{"formula": "a-InGaZnO4 cooled at a rate of 3 × 10¹² K/s", "case": "O atom (neighbours Ga at 1.80 Å (which has 4 O), In at 2.08 Å (6 O), In at 2.31 Å (5 O)), defect-free, quenched sample 1, 1 eV broadening, energy scale calibrated to ZnO's measured peak", "xc": "LAK with a full core hole on r2SCAN geometries", "remark": "not checked against measurements; a learned potential made the glass", "peak cross-section of the O K-edge absorption (1st of 2 peaks) [Mb]": 0.92, "peak cross-section of the O K-edge absorption (2nd of 2 peaks) [Mb]": 0.87}